Calculated properties

RbH3O2 (space group Cmc21, No. 36), sodium at the rubidium position, site fraction 1/6 / PET-MAD-S 1.6 (machine-learned potential) (remark: doubtful: it relaxed to a cell whose proportions differ from the given one's by over 8%) / substitutional energy 0.39 eV
MgZn2Se2Te (space group Imm2), (100) surface, 4.1 Å film / HSE06 / conduction band minimum below the vacuum level 2.91 eV
BaCa2LaAg4 (space group R-3m), Sr substituting for Ba, 1 in 4 / r2SCAN+D3(BJ) / density of states N(E) averaged over approximately E_F ± 0.4 eV 0.667 states/eV per atom
NiAs-type ScTe, bismuth at the scandium position, site fraction 1/18 / r2SCAN / density of states N(E) averaged over approximately E_F ± 0.4 eV 0.764 states/eV per atom
ordered Mg0.5Hg0.5Te (space group C2/c, No. 15), aluminum at the magnesium position, 25% Al substitution / r2SCAN / lattice parameter a 7.398 angstrom / cell length b 4.613 angstrom / length of lattice vector c 14.38 angstrom / average nearest-neighbor distance at the 4-coordinate dopant site 2.714 angstrom / volume change per atom -8.125 %
CuI, neutral iodine-site vacancy in a sheet, 36-atom supercell / r2SCAN / VBM depth below vacuum 5.12 eV
Na2ThF6 (space group P321), O substituting for F (3-fold site), 1 in 18 / r2SCAN+D3(BJ)-ATM / substitutional energy 4.05 eV
ZrY2As3 (space group I4/mmm, No. 139), (110) face, film 11.3 angstroms in thickness / HSE06 / workfunction 3.47 eV